| Formula | Space group | Theory | Cell volume per atom [Å3/atom] |
|---|---|---|---|
| MoZrTa2C2 | P3m1, No. 156 | PET-OMAD-S (machine-learned potential) | 13.9 |